Calculated properties

SrTeO$_{4}$ (space group Pbcn, #60), La-for-Sr substitution, at the defect's most favorable μ limit by r2SCAN with HSE06 band edges -> defect formation energy at the valence band maximum (q = +1) -2.51 eV, defect formation energy at the valence band maximum (q = -1) 5.00 eV
K$_{2}$Au$_{2}$SnS$_{4}$ (space group P-1, #2), F-for-S substitution, 2i site at (0.21, 0.5, 0.26) by r2SCAN+rVV10 with HSE06 band edges -> photoluminescence linewidth at room temperature for recombination of a conduction-band electron with the defect in charge state 0 0.50 eV
triclinic C₁₃H₁₃AgN₄O₃S(101̄) surface (space group P1̄), 2 H termination above C₂H and C₃H, from the bulk band edges by r2SCAN+rVV10 -> ionisation energy 5.09 eV
h-BN, O-for-N substitution, at the defect's most favorable μ limit by r2SCAN+rVV10 with HSE06 band edges (remark: further charges may be stable; The perfect crystal gains by a distortion that a defect or a carrier set off in another calculation, so it is probably unstable at 0 K, and these numbers are for the undistorted form) -> defect formation energy at the valence band maximum (q = +1) -1.64 eV
BaP10 (space group Cmc21), (011) surface, ending in 2 P over P, from the bulk band edges by r2SCAN -> ionisation energy 5.82 eV
D022 TaAl$_{3}$ (space group I4/mmm, #139), single Al ↔ Ta site swap, charge: 0 by r2SCAN -> formation energy of a pair of neighbouring anti-site defects 3.62 eV
VAl$_{2.25}$Pt$_{0.75}$ (space group I4/mmm, #139), statistically disordered mixed crystal by r2SCAN -> mixing energy -79.6 meV/atom, solid-solution interaction parameter W -0.566 eV per shared site, mass per unit volume 7.29 g/cm3, excess volume relative to Vegard's law 1.2 %
Ag3P11 (space group Cm), (11-1) surface, ending in half a plane of Ag over AgP, from the bulk band edges by r2SCAN -> ionisation energy 4.89 eV
BaZn$_{13}$(1 1 1) surface (space group Fm-3c, #226), terminated by a half layer of Ba over 3 Zn by r2SCAN -> surface relaxation Δz of the outer Ba atoms (relative to the slab center, outward positive) 0.02 Å
ordered ZnSn$_{0.5}$Si$_{0.5}$As$_{2}$ (space group I-4, #82), Sn vacancy, at the defect's most favorable μ limit by r2SCAN with HSE06 band edges (remark: further charges may be stable) -> midgap formation energy 2.28 eV
La2GaN3 (space group C2/c), Cr on Ga's site, in equilibrium with the phases into which the crystal would decompose by r2SCAN with HSE06 band edges (remark: further charges may be stable) -> midgap formation energy -0.13 eV
La4PdAu3 (space group Pmm2), (011) surface, ending in Au over Au and La by r2SCAN -> electron work function 3.72 eV
CeHf$_{3}$O$_{8}$ (space group P-1, #2), Y-for-Ce substitution by r2SCAN with HSE06 band edges -> photoluminescence linewidth at room temperature for recombination of a conduction-band electron with the defect in charge state 0 0.58 eV
(100)-oriented Dion–Jacobson layered perovskite CsBiNb₂O₇ surface, terminated by half a layer of Cs, with O beneath by r2SCAN -> mean tensile surface stress (τ$_{11}$ + τ$_{22}$)/2 -0.1 N/m
Tl$_{2}$GeSe$_{3}$ (space group P-1, #2), Sb-for-Ge substitution by r2SCAN+rVV10 with HSE06 band edges -> PL FWHM (300 K, hole capture, initial charge 0) 0.33 eV
Ba3InRu2O9 (space group P63/mmc), (0001) surface, ending in half a plane of In over 3 O, from the bulk band edges by r2SCAN -> ionisation energy 4.94 eV
Si$_{2}$(CN$_{2}$)N$_{2}$ (space group Aea2, #41), interstitial Mo atom by HSE06 -> charge-state transition level (3+/2+) referenced to the VBM 0.47 eV, charge-state transition level (3+/2+) under the CBM 5.33 eV, charge-state transition level (2+/+) referenced to the VBM 1.39 eV, charge-state transition level (2+/+) under the CBM 4.40 eV, charge-state transition level (+/0) referenced to the VBM 2.17 eV, charge-state transition level (+/0) under the CBM 3.62 eV
Sn(IO$_{3}$)$_{4}$ (space group P-1, #2), Cr-for-Sn substitution by r2SCAN+rVV10 with HSE06 band edges -> charge-state transition level (2+/+) referenced to the VBM 0.64 eV, charge-state transition level (2+/+) under the CBM 3.57 eV, charge-state transition level (+/0) referenced to the VBM 1.12 eV, charge-state transition level (+/0) under the CBM 3.08 eV, charge-state transition level (0/−) referenced to the VBM 1.62 eV, charge-state transition level (0/−) under the CBM 2.59 eV
monoclinic C₄H₅ErN₂O₇S (space group P2₁/c) by r2SCAN+rVV10 -> interlayer spacing in the crystal 10.51 Å, min. interlayer contact length 2.20 Å
MnPd2O6 (space group P-31m), (0001) surface, ending in 3 O over MnPd2 by r2SCAN+rVV10 -> surface formation energy 0.22 J m⁻²
ordered Cd$_{0.2}$Zn$_{0.8}$Se$_{0.8}$S$_{0.2}$(1 0 0) surface (space group Imm2, #44), terminated by CdZn$_{4}$Se$_{4}$S over CdZn$_{4}$Se$_{4}$S by r2SCAN -> surface formation energy 0.43 J m⁻²
Sc$_{2}$S$_{3}$ (space group C2/m, #12), Mn-for-Sc substitution, 2a site at (0, 0, 0) by r2SCAN with HSE06 band edges -> PL FWHM (300 K, hole capture, initial charge -1) 0.43 eV
spurrite (Ca$_{5}$Si$_{2}$O$_{8}$(CO$_{3}$)), B-for-Si substitution, Wyckoff position 4e at (0.44, 0.22, 0.37) by r2SCAN with HSE06 band edges -> charge-state transition level (+/0) referenced to the VBM 0.39 eV, charge-state transition level (+/0) under the CBM 6.01 eV, charge-state transition level (0/−) referenced to the VBM 1.41 eV, charge-state transition level (0/−) under the CBM 4.99 eV
grossite (CaAl$_{4}$O$_{7}$), (1 1 0)-oriented surface, terminated by O over Al, from the bulk band edges by r2SCAN -> ionisation energy 6.47 eV
BaAl(BO$_{3}$)F$_{2}$ (space group P-62c, #190), Si-for-B substitution, at the defect's most favorable μ limit by r2SCAN with HSE06 band edges -> defect formation energy at the valence band maximum (q = +1) -3.43 eV, defect formation energy at the valence band maximum (q = 0) 2.99 eV, defect formation energy at the valence band maximum (q = -1) 8.82 eV, defect formation energy at the valence band maximum (q = -2) 16.68 eV, defect formation energy at the valence band maximum (q = -3) 24.57 eV
SbAsSe$_{3}$ (space group Pnma, #62), Se-on-As antisite defect, at the defect's most favorable μ limit by r2SCAN+rVV10 with HSE06 band edges (remark: further charges may be stable) -> midgap formation energy 0.77 eV
Sr(OH)$_{2}$ (space group Pnma, #62), O vacancy by DD-RSH-CAM (remark: further charges may be stable) -> charge-state transition level (2+/0) referenced to the VBM 5.09 eV, charge-state transition level (2+/0) under the CBM 3.47 eV
zircon-type HfSiO$_{4}$, interstitial H atom complexed with a P-for-Si substitution by HSE06 -> metastable charge-state transition level (−/2−) referenced to the VBM 5.40 eV, metastable charge-state transition level (−/2−) under the CBM 1.84 eV, metastable charge-state transition level (2−/3−) referenced to the VBM 7.20 eV, metastable charge-state transition level (2−/3−) under the CBM 0.04 eV
ordered CuAlTe$_{0.5}$Se$_{1.5}$ (space group C2, #5), N-for-Te substitution, at the defect's most favorable μ limit by r2SCAN with HSE06 band edges -> midgap formation energy 2.12 eV
Ca$_{3}$Pt$_{2}$Ga$_{2}$ (space group Pbcm, #57), neutral Ca vacancy, lattice site 8e, (x, y, z) = (0.36, 0.61, 0.6), at the Ca-rich chemical potential by r2SCAN -> formation energy E$_{f}$ 2.43 eV
rutile TiO$_{2}$ (space group P4$_{2}$/mnm, #136), diffusion of Ti-site Sc via Ti vacancies, 5- charge state by HSE06 (remark: The guest and the vacancy have formal charges of one sign, so they may repel, and be kept together only by the definition) -> three-dimensional migration energy 1.95 eV, max. E$_{TS}$ over solute jumps 1.95 eV
CuGaOS (space group P2$_{1}$/c, #14), S-on-O antisite defect, at the defect's most favorable μ limit by r2SCAN with HSE06 band edges -> defect formation energy at the valence band maximum (q = 0) 0.99 eV